clean p(2×2)-reconstructed Si(100) surface with asymmetric (buckled) dimers after uptake of 13.5 Cl atoms/nm², 1.18 nm² cell by r2SCAN+rVV10 (remark: a rebuilt layer, which a real surface needn't reach) => mean QTAIM (Bader) atomic charge in the starting surface, surface Si subsequently bonded to 1 added Cl 0.17 e, average Bader charge on surface Si atoms with 1 added Cl, after surface modification 0.66 e, initial mean bond distance to back-bonded Si neighbours, intact bonds, for surface Si that takes up 1 added Cl 2.375 Å, mean d(Si–Si) of intact back bonds, post-modification, surface Si with 1 added Cl 2.362 Å
HCl/wz-ZnO(10-10) adsorption system (8.9 molecules nm⁻², initially bare surface), 1.34 nm² cell by r2SCAN+rVV10 (remark: a rebuilt layer, which a real surface needn't reach) => mean QTAIM (Bader) atomic charge in the starting surface, surface O subsequently bonded to 1 added H -1.25 e, average Bader charge on surface O atoms with 1 added H, after surface modification -1.26 e, pre-modification average O–Zn back-bond distance (bonds that remain unbroken) at surface O sites that bind 1 added H 1.922 Å, avg. O-Zn back bond length, modified surface, intact bonds, surface O with 1 added H 1.968 Å
siloxane-bridged α-quartz SiO2(0001) with 7.0 HF/nm² adsorbed on the bare surface, 1.44 nm² cell by r2SCAN+rVV10 (remark: a rebuilt layer, which a real surface needn't reach) => mean QTAIM (Bader) atomic charge in the starting surface, surface Si subsequently bonded to 1 added F 3.35 e, average Bader charge on surface Si atoms with 1 added F, after surface modification 3.36 e, pre-modification average Si–O back-bond distance (bonds that remain unbroken) at surface Si sites that bind 1 added F 1.606 Å, avg. Si-O back bond length, modified surface, intact bonds, surface Si with 1 added F 1.610 Å
(010) surface of α-MoO3 with 10.8 HF per nm² adsorbed on the clean surface, 1.29 nm² cell by r2SCAN+rVV10 (remark: a rebuilt layer, which a real surface needn't reach; the slab may be too thin) => mean QTAIM (Bader) atomic charge in the starting surface, surface O subsequently bonded to 1 added H -1.05 e, average Bader charge on surface O atoms with 1 added H, after surface modification -1.17 e, pre-modification average O–Mo back-bond distance (bonds that remain unbroken) at surface O sites that bind 1 added H 1.844 Å, avg. O-Mo back bond length, modified surface, intact bonds, surface O with 1 added H 1.935 Å
hydroxylated m-ZrO2(-111) (4.5 bridging OH nm⁻²) after exchange of 0.8 OH nm⁻² for Cl, 1.33 nm² cell by r2SCAN+rVV10 => mean QTAIM (Bader) atomic charge in the starting surface, surface Zr subsequently bonded to 1 added Cl 2.67 e, average Bader charge on surface Zr atoms with 1 added Cl, after surface modification 2.64 e, pre-modification average Zr–O back-bond distance (bonds that remain unbroken) at surface Zr sites that bind 1 added Cl 2.177 Å, avg. Zr-O back bond length, modified surface, intact bonds, surface Zr with 1 added Cl 2.163 Å
initially bare C-type (bixbyite) In2O3(111) after 2-for-1 substitution of Br for O at 3.4 O sites per square nanometer, 1.78 nm² cell by r2SCAN+rVV10 (remark: a rebuilt layer, which a real surface needn't reach) => mean Bader charge on the unmodified surface, lifted In bonded to 3 added Br 1.91 e, mean Bader charge after the modification, lifted surface In bonded to 3 Br of the added atoms 1.55 e
amorphous InGaZnO4 with 3.4 HBr nm⁻² adsorbed on the clean surface, 1.16 nm² cell by r2SCAN+rVV10 (remark: a rebuilt layer, which a real surface needn't reach; one patch of a glass that a learned potential made) => mean QTAIM (Bader) atomic charge in the starting surface, surface Ga subsequently bonded to 1 added Br 1.90 e, average Bader charge on surface Ga atoms with 1 added Br, after surface modification 1.80 e, pre-modification average Ga–O back-bond distance (bonds that remain unbroken) at surface Ga sites that bind 1 added Br 1.852 Å, avg. Ga-O back bond length, modified surface, intact bonds, surface Ga with 1 added Br 1.852 Å
initially bare MgO(100), after adsorbing 11.4 HBr per nm², 1.41 nm² cell by r2SCAN+rVV10 (remark: a rebuilt layer, which a real surface needn't reach) => mean QTAIM (Bader) atomic charge in the starting surface, surface O subsequently bonded to 1 added H -1.74 e, average Bader charge on surface O atoms with 1 added H, after surface modification -1.53 e, pre-modification average O–Mg back-bond distance (bonds that remain unbroken) at surface O sites that bind 1 added H 2.104 Å, avg. O-Mg back bond length, modified surface, intact bonds, surface O with 1 added H 2.111 Å
Ir(111) + 11.8 I/nm² (adsorbed on the bare surface), 0.76 nm² cell by r2SCAN+rVV10 (remark: a rebuilt layer, which a real surface needn't reach) => mean Bader charge on the unmodified surface, lifted Ir bonded to 6 added I -0.07 e, mean Bader charge after the modification, lifted surface Ir bonded to 6 I of the added atoms 0.14 e
Ni(110) + 1.5 H/nm² (adsorbed on the bare surface), 0.68 nm² cell by r2SCAN+rVV10 (remark: its electronic state is in doubt) => mean QTAIM (Bader) atomic charge in the starting surface, surface Ni subsequently bonded to 1 added H 0.00 e, average Bader charge on surface Ni atoms with 1 added H, after surface modification 0.10 e, initial mean bond distance to back-bonded Ni neighbours, intact bonds, for surface Ni that takes up 1 added H 2.424 Å, mean d(Ni–Ni) of intact back bonds, post-modification, surface Ni with 1 added H 2.436 Å
surface obtained from bare rutile SnO2(110) by removing 3.1 O per nm² and incorporating 2 Cl for every O lost, 1.29 nm² cell by r2SCAN+rVV10 (remark: sensitive to the slab's thickness) => mean QTAIM (Bader) atomic charge in the starting surface, surface Sn subsequently bonded to 1 added Cl 2.55 e, average Bader charge on surface Sn atoms with 1 added Cl, after surface modification 2.52 e, pre-modification average Sn–O back-bond distance (bonds that remain unbroken) at surface Sn sites that bind 1 added Cl 2.070 Å, avg. Sn-O back bond length, modified surface, intact bonds, surface Sn with 1 added Cl 2.072 Å
initially clean InP(110) with 2.0 adsorbed HCl molecules per nm², 1.47 nm² cell by r2SCAN+rVV10 => mean QTAIM (Bader) atomic charge in the starting surface, surface In subsequently bonded to 1 added Cl 0.87 e, average Bader charge on surface In atoms with 1 added Cl, after surface modification 1.15 e, pre-modification average In–P back-bond distance (bonds that remain unbroken) at surface In sites that bind 1 added Cl 2.512 Å, avg. In-P back bond length, modified surface, intact bonds, surface In with 1 added Cl 2.556 Å